AlMe3 adsorbed on bare Ru(10-10), coverage 1.09 per nm², intact by vdW-DF2 (remark: partly dissociated, with a bond stretched by over 18%; at best metastable, as a reacted form is lower in r2SCAN+rVV10) => shortest Al-Ru bond length between adsorbate and surface 2.58 angstrom
Al(C2H5)(EtCp) adsorbed on Al-terminated RuAl(100) by rev-vdW-DF2 => minimum adsorbate–surface Al–Ru distance 2.51 angstrom, minimum Al-Al bond length between adsorbate and surface 2.52 angstrom, minimum adsorbate–surface C–Al distance 2.12 angstrom, d_max(Al-C) within the adsorbate 2.15 angstrom, longest C-C bond length in the adsorbate 1.60 angstrom